Calculated properties

Task: estimate the r2SCAN+rVV10 result for the reaction Si-O + H2O → Si-OH + H-O of one molecule with one Si-O bond in porous organosilica glass (SiCOH) with Me/Si = 2/3 (simulation cell: Si₂₇C₁₈O₄₅H₅₄) (at one 1.61 Å bond picked for a low transition state, with the attacked Si bonded to 4 O, and the leaving O to 2 Si at an angle of 148° to the bond, at the transition state) (remark: the glass is a bond-switching model).
Answer: imaginary wavenumber with the rest of the glass held still 907 cm-1, distance from the attacked Si to the leaving O 1.91 Å, distance from the attacked Si to the molecule's O 1.80 Å, distance from the molecule's O to the transferred H 1.18 Å and distance from the leaving O to the transferred H 1.25 Å